Simulation summary

Q: What does WC give for monoclinic Ga₄B₂N₄AsP (space group #8)?
A: The hole conductivity effective mass (directional harmonic mean) is 0.300 mₑ.

Task: estimate the HSE06 result for monoclinic ordered ZnGe₀.₅Si₀.₅SbAs (space group #5).
Answer: hole conductivity effective mass (directional harmonic mean) 0.136 mₑ and mixing enthalpy with respect to I-4 Zn₂GeSiAs₄ and I-4 Zn₂GeSiSb₄ 31.87 meV atom⁻¹

Q: What does r2SCAN give for Pb2CdS3 (space group Cmcm)?
A: The hole conductivity effective mass (directional harmonic mean) is 0.397 mₑ.

Q: What does r2SCAN+D3(BJ)-ATM give for K2MgSnS4 (space group I-42m)?
A: The hole conductivity effective mass (directional harmonic mean) is 1.040 mₑ.

Q: What does PBEsol give for monoclinic ordered Mg₀.₈Zn₀.₂O (space group #12)?
A: The hole conductivity effective mass (directional harmonic mean) is 1.216 mₑ, the Hill-averaged shear modulus GH is 112.2 GPa, the Young's modulus E in the Hill approximation is 274.6 GPa, the Hill-averaged Poisson ratio is 0.224 and the polycrystalline P-wave velocity is 8.582 km/s.

Task: estimate the mTASK result for tetragonal Ba₃BeN₂O (space group #123).
Answer: hole conductivity effective mass (directional harmonic mean) 0.885 mₑ

Q: What does r2SCAN+D3(BJ) give for trigonal SiBiS₃ (space group #162)?
A: The hole conductivity effective mass (directional harmonic mean) is 0.737 mₑ.

Q: What does r2SCAN give for triclinic ordered K₁.₅Rb₀.₅Sn₀.₅Ge₀.₅As₂ (space group #1)?
A: The hole conductivity effective mass (directional harmonic mean) is 1.208 mₑ, the maximum phonon frequency at Γ (simulation cell) is 251.2 cm-1 and the mixing enthalpy with respect to Cm K₃RbGe₂As₄ and Cm K₃RbSn₂As₄ is 4.979 meV atom⁻¹.

Task: estimate the r2SCAN+rVV10 result for trigonal BaIrAsO₆ (space group #149).
Answer: hole conductivity effective mass (directional harmonic mean) 1.696 mₑ and highest spin moment of any atom 0.951 μB

Task: estimate the r2SCAN result for rhombohedral ordered IrPTe₀.₂₅S₀.₇₅ (space group #146).
Answer: hole conductivity effective mass (directional harmonic mean) 0.663 mₑ, maximum phonon frequency at Γ (simulation cell) 447.9 cm-1 and mixing enthalpy with respect to P213 IrPTe and P213 IrPS 74.26 meV atom⁻¹

Q: What does PBEsol give for rhombohedral Cd₃BeS₃Te (space group #160) (remark: doubtful)?
A: The hole conductivity effective mass (directional harmonic mean) is 0.411 mₑ.

Q: What does LDA give for Zn2SnSiSb2P2 (space group P1)?
A: The hole conductivity effective mass (directional harmonic mean) is 0.164 mₑ and the maximum phonon frequency at Γ (simulation cell) is 444.4 cm-1.